Simulation summary

formula; space group; case; functional; surface energy [J/m2]
manganese iron silicide (Mn3FeSi4); #146; (3-1-21) face; r²SCAN; 1.9
barium ruthenium oxide (Ba5Ru2O10); #194; (10-10) face; r²SCAN; 0.8